First-principles data

A surface Hf atom (bonded to 6 O; 0.9 Å below the adsorbate-free surface's top heavy atom) beside reacted BF3 (split into BF2 (on Hf and O) and F (on Hf)) on clean m-HfO2(001) (coverage 0.95 per nm²) was studied in r2SCAN ΔSCF on r2SCAN+rVV10 geometries (remark: its lab check passed, but had no case like this; the surface is metastable, as it has a lower form; other products may be lower; less sure for a transition metal in a compound), where its binding energy offset of the hafnium 4f7/2 photoemission peak from the substrate's own peak equals 0.15 eV, its initial-state contribution to the Hf 4f7/2 core-level shift relative to the substrate peak equals -0.06 eV and its final-state component of the Hf 4f7/2 CLS (referenced to the substrate line) equals 0.21 eV.